Computed values

* pristine (10-10) face of GaN, ordered monolayer of the sulfonic acid C18H38O3S (R-SO3H → RSO3* + H*, R = octadecyl, H* on a surface anion), packing density 2.43 molecules/nm², 2 per supercell: optB88-vdW on rev-vdW-DF2 geometries (remark: this kind of calculation missed its lab check; such changes were mostly too negative) work function shift relative to the uncoated surface, from the vacuum potential step in the absence of band bending -0.44 eV
* corundum (alumina), Te-for-O substitution (Te_O), N↑ − N↓ equivalent to 0 μB at q = +4 and 1 μB at q = +3: HSE06 (remark: it has rearranged away from the named sites; one charge is never the lowest (negative U); an unsure charge correction; such values missed their lab check) E_rel (q = +4, from the q = +3 geometry) 1.54 eV, Huang–Rhys factor in charge state +4, starting from the geometry of charge state +3 37, ħω_eff, charge state q = +4, along the +4/+3 configuration coordinate 34 meV, E_rel (q = +3, from the q = +4 geometry) 1.60 eV, Huang–Rhys factor in charge state +3, starting from the geometry of charge state +4 39, ħω_eff, charge state q = +3, along the +4/+3 configuration coordinate 34 meV
* cubic yttrium oxide, Si-vacancy pair (Si_Y–V_Y), charge -1, spin 1/2, on the Y site with 6 O at a mean 2.28 Å and the Y site with 6 O at a mean 2.28 Å, about C1 symmetry, nucleus: Y with 6 O at 2.24 to 2.35 Å, 5.32 Å from the atom with the most spin: DD-PBE0 on HSE06 geometries (remark: this charge is never the stable one; the isotropic part lacks core polarization) ⁸⁹Y Fermi contact coupling a_iso -0.66 MHz, ⁸⁹Y dipolar hyperfine coupling constant T (A∥ = A_iso + 2T) -0.17 MHz
* Si/Ti-terminated Ti₅Si₃(0001) with one Si atom 5.1 Å below the surface replaced by Sb: r²SCAN+rVV10 on rescaled rev-vdW-DF2 geometries (remark: the same calculation in rev-vdW-DF2 missed its lab check on pure metals; the slab may have a lower magnetic state) ΔE_sub (Sb from SbH₃(g) − 3/2 H₂(g), Si to Si(s)) -0.41 eV
* amorphous In-Ga oxide (In:Ga = 1:2), O atom (bonded to 1 In and 2 Ga; 3.44 Å from the defect) at interstitial H (charge -1; as a hydroxyl; nearest metals Ga at 2.4 Å, Ga at 2.5 Å, Ga at 2.5 Å, In at 2.9 Å and Ga at 3.2 Å): r²SCAN (remark: not checked against measurements; a learned potential made the glass; metals trap two of the electrons, and in HSE06 such forms are almost never as stable as charge +1; without the cell's charged background, about 0.2 eV higher per unit of positive charge; with the core hole its sign may differ) initial-state O 1s core-level shift (CLS) from the mean O binding energy in the defect-free film -0.07 eV, initial-state ΔBE(O 1s) vs. the same atom without the defect -0.41 eV
* additional Ir atom in organosilicate glass (SiCOH) with a 25% fraction of CH₂ bridging groups, charge q = +2, E_F − E_VBM = E_g/2, mean of the per-cell minimum-energy sites: HSE06 on r²SCAN geometries (remark: not checked against measurements; the glass is a bond-switching model; an electronic state is unsure) solution energy relative to a free Ir atom 0.85 eV
* MFM capacitor at V = 0 (film: Pca21 ZrO₂ (001), both electrodes: TiN (111) with Ti termination), NaCl-type TiN strained onto a film of 10 cation planes, sharp-interface monodomain model, polarization relative to the cubic CaF₂-type structure: RPBE on r²SCAN+rVV10 geometries (remark: not checked against measurements; a band edge is near the Fermi level in r2SCAN+rVV10, so carriers may spill into the film) normal component of the electric field within the film (negative if directed against the polarisation) -2.7 MV/cm
* amorphous gallium zinc oxide with an atomic Ga:Zn ratio of 1:2, Ga atom (bonded to 4 O at 1.82 to 1.92 Å) (the lower in coupling of 2 such), non-defective cell, melt-quench realization 6: r²SCAN (remark: such values missed their lab check; a learned potential made the glass) NQCC C_Q for Ga-71 -14.2 MHz, η (EFG) 0.34
* amorphous In-Ga-Zn-O (In:Ga:Zn = 2:1:3), Zn atom (bonded to 4 O; 2.70 Å from the defect) at an O vacancy holding two H (charge 0; as two H on metals; the missing O was bonded to 3 In and 1 Zn; nearest metals In at 2.0 Å, In at 2.1 Å, Zn at 2.5 Å, In at 2.6 Å and Zn at 3.2 Å): HSE06 on r²SCAN geometries (remark: such values missed their lab check; a learned potential made the glass; the sign means little, as η is near 1) ⁶⁷Zn NMR quadrupolar coupling parameter C_Q 21.7 MHz
* F/NH-terminated β-Si₃N₄(0001) (6.0 F/nm², 6.0 NH/nm²), ligand transfer F* + SiCl(CH3)3 → Cl* + SiF(CH3)3, which hands Cl to a top Si atom (originally bonded to 3 N and 1 F), surface area of 1.50 nm² per cell: transition-state theory on r²SCAN+rVV10 (remark: this method missed its lab check on barriers) lg(r/s⁻¹) per free surface site at 150 °C, starting from the gas at a pressure of 1 Torr -25.1, lg(r/s⁻¹) per free surface site at 250 °C, starting from the gas at a pressure of 1 Torr -20.3, lg(r/s⁻¹) per free surface site at 350 °C, starting from the gas at a pressure of 1 Torr -17.1, log10 of the first-order rate constant in s⁻¹ for reaction of the adsorbed reactant at 150 °C -18.3, log10 of the first-order rate constant in s⁻¹ for reaction of the adsorbed reactant at 250 °C -12.7, log10 of the first-order rate constant in s⁻¹ for reaction of the adsorbed reactant at 350 °C -8.9
* H₂O₂-mediated Sc–O bond scission in the Sc₂O₃ model cluster ScF₂(H₂O)-OSc(OH)₂(H₂O) in water without cleavage of the etchant's O–O bond, with 3 extra explicit water molecules and 1 M etchant, route where the new group first attaches to the metal: ωB97M-V/SMD//B3LYP-D4 (remark: this method missed its lab check; in ωB97M-V/SMD it lies below a neighboring minimum, so is no barrier from that side; includes the metal's uptake of water; the metal may hold too few waters; forms with a further bridge, which can be much lower, were left out) G(TS2) − G(separated reactants) for H transfer at 25 °C -91.3 kJ mol⁻¹, free energy of the third activated complex (H transfer) relative to the sum of the individual reactant free energies at 25 °C -98.5 kJ mol⁻¹
* interstitial hydrogen in amorphous indium hafnium zinc oxide (In:Hf:Zn = 3:1:2): r²SCAN (remark: a learned potential made the glass; not checked against measurements) inter-site standard deviation of the lowest single-step proton migration barrier between O atoms, charge +1 0.24 eV
* amorphous Al₂O₃/amorphous SiO₂ heterostructure, O atom (bonded to 3 Al at 1.76 to 1.81 Å; 3.2 Å from the defect's centre; 0.3 Å into the amorphous Al2O3 from the interface) at interstitial H (charge +1; 1.5 Å into the amorphous SiO2 from the interface) in a stack: r²SCAN ΔSCF on HSE06 geometries (remark: atoms' shifts narrowly missed their lab check; one small model of the interface; includes a wider rearrangement of the stack; not converged with the cell's size) oxygen 1s binding energy minus its average over the interior of the amorphous Al₂O₃ lacking the defect 1.13 eV
* Ti-substituted Pca2₁ Hf₀.₇₅Zr₀.₂₅O₂, 3.12% of cation sites, fully relaxed, one Hf₂₃Zr₈TiO₆₄ SQS, lowest unconstrained polarization switching pathway found for 32 f.u.: r²SCAN+rVV10 (remark: not checked against measurements) polarization switching barrier 57.3 meV per formula unit
* monoclinic ZrO2 [P21/c], F on O's site next to interstitial F, charge +1, spin 1/2, on the O site with 3 Zr at a mean 2.09 Å, about C1 symmetry, nucleus: O with 3 Zr at 2.06 to 2.16 Å, 2.45 Å from the atom with the most spin: HSE06 Fermi contact hyperfine coupling a_iso of ¹⁷O -21.5 MHz, anisotropic part b of the ¹⁷O hyperfine interaction (A∥ = a_iso + 2b) -16.5 MHz, ¹⁷O quadrupolar coupling constant C_Q -1.25 MHz, quadrupole asymmetry parameter 0.67, integrated spin magnetization in the atom's Voronoi volume 0.095 electrons, N_s↑ − N_s↓ in the atom's PAW sphere 0.003 electrons
* gas-phase reaction of MoOCl₃ with (CH₃)₂NNH₂ giving MoO(CH₃N(CH₃)NH)Cl₂ and HCl: PW6B95-D3(BJ)//ωB97X-D3(BJ) (remark: the same calculation in ωB97M-V missed its lab check on transition metals' reaction enthalpies) heat of reaction ΔH at 298 K -45.7 kJ mol⁻¹
* clean (100) facet of the cubic polymorph of TaN (distorted structure), surface Ta atom (bonded to 4 N, and to C of the adsorbate; 0.7 Å below the adsorbate-free surface's top heavy atom; one of 2 alike) beside reacted CF (split into C (on N and Ta) and F (on Ta)), adsorbed at a surface density of 0.65 × 10¹⁴ per cm²: PBEsol ΔSCF on r²SCAN+rVV10 geometries (remark: its lab check passed, but had no case like this; the thin slab distorts; the surface is metastable, as it has a lower form; the slab is probably too thin, so it may be 0.4 eV off; other products may be lower) Ta 4f7/2 CLS relative to the substrate component -0.44 eV
* the reaction H2* + Cl* → HCl* + H* on Al/Co-terminated CoAl(110) precovered with 7.7 Cl per nm², 0.91 nm² cell: harmonic transition-state theory on rev-vdW-DF2 (remark: this method missed its lab check on clean surfaces' barriers; DFT didn't follow the whole path) log10 of the site-normalized backward rate constant in s⁻¹ at unit coverages, 300 °C 6.3
* [Ge(C₂H₄NO₂)₂(OH)₄]2- in aqueous media, octahedral, singlet, ligand bound by 2 amine N; ligand, in any protonation state: glycinate: B3LYP-D4/C-PCM with no outer waters highest vibrational wavenumber in the harmonic approximation 3818 cm⁻¹
* As substituting for Al near the interface of Al₂O₃ with the cation-terminated In₀.₅Ga₀.₅As(001) surface, 2.1 Å into the amorphous Al2O3 from interface 1, the upper cation-terminated (001) face of In0.5Ga0.5As against Al2O3, at a site bonded to 6 O: HSE06 (remark: one site in one model) spin-only total magnetic moment of the supercell, charge state +1 1 μB, As–O bond length, the shortest bond of the As atom, in charge state +1 1.822 Å, IAO partial charge on As (charge state +1) 1.63 e, Hirshfeld spin population of the most spin-polarized atom, As, charge state +1 0.29 μB
* indium gallium zinc oxide [R3m, no. 160], Na-for-In substitution (Na_In), modeled as ordered, uncharged defects at 1E20/cm³: PBEsol (partly with r²SCAN force constants) + T-matrix and Boltzmann transport (remark: the same calculation in r2SCAN missed its lab check; the real, disordered material conducts heat much less well) average inverse relaxation time for phonon-defect scattering at 0.5 THz 0.20 ns⁻¹, average inverse relaxation time for phonon-defect scattering at 1 THz 3.9 ns⁻¹, average inverse relaxation time for phonon-defect scattering at 1.5 THz 27 ns⁻¹, average inverse relaxation time for phonon-defect scattering at 2 THz 61 ns⁻¹, average inverse relaxation time for phonon-defect scattering at 3 THz 96 ns⁻¹, average inverse relaxation time for phonon-defect scattering at 4 THz 98 ns⁻¹
* amorphous indium gallium oxide with an atomic In:Ga ratio of 2:1, O atom (neighbours Ga at 2.13 Å (which has 6 O), In at 2.14 Å (6 O), In at 2.18 Å (7 O), In at 2.23 Å (6 O)), no defects, quench #2, broadening = 1 eV, energy calibrated to expt. ZnO peak: r²SCAN with a full core hole (remark: such values missed their lab check; a learned potential made the glass) O K-edge absorption onset at a cross section of 0.25 Mb 531.73 eV, center of gravity of the O K-edge absorption from 528 to 548 eV 538.37 eV, position of the 1st of 3 absorption peaks at the O K edge 533.4 eV, energy of the 2nd of 3 maxima in the oxygen K-edge X-ray absorption spectrum 538.6 eV, O K-edge XANES peak position (peak 3 of 3) 540.1 eV
* normal Si–Si bond in the vicinity of the Si(001)-SiO₂ interface (model no. 3), 1.6 Å into the Si from interface 1, total charge 0, reaction: Si-Si + H2S → Si-SH + H-Si: HISS (remark: one path at one site in one model; an end point may not be fully relaxed; the products have a lower arrangement; not checked against measurements) reaction energy 1.12 eV
* Ga dangling bond with three N back-bonds plus an added S atom near the interface between SiO₂ and the polar faces of GaN, SiO₂/GaN interface 1, gallium-polar (0001) orientation of the GaN, 0.7 Å into the GaN: HSE06 (remark: one site in one model; the passivant also bonds to other atoms) spin-only total magnetic moment of the supercell, charge state -1 0.00 μB, S–Ga bond length, the shortest bond of the S atom, in charge state -1 2.311 Å, IAO partial charge on S (charge state -1) -0.21 e